Calculated properties

We ran harmonic transition-state theory on RPBE//rev-vdW-DF2 on the bond-breaking step N2O* → NO* + N* on oxygen-precovered molybdenum (110), 10.7 O nm⁻² (1.12 nm² cell) (remark: the layer rearranges into a higher form than its reference, and a lower one may exist; an adsorbed state may be short-lived; it may split as it lands; the layer has a lower arrangement that the search missed; the barrier may be far too high, as the path may not begin at the reactant's lowest pose; the barrier may be far too high, as the top wasn't joined to the reactant; no saddle, as the path falls straight to the products) and found that its log10 of the forward rate constant in s⁻¹ (200 °C) is 8.4, its log10 of the forward rate constant in s⁻¹ (300 °C) is 9.4 and its log10 of the forward rate constant in s⁻¹ (400 °C) is 10.1.

When SiH3N(CH3)2(ads) → SiH2N(CH3)2(ads) + H(ads) on tetragonal MoSi2(110) (Mo/Si termination) is calculated with rev-vdW-DF2 (remark: this method missed its lab check), the activation barrier from the adsorbed reactant is 0.21 eV and the energy of the transition state relative to the gas-phase reactant is -1.59 eV.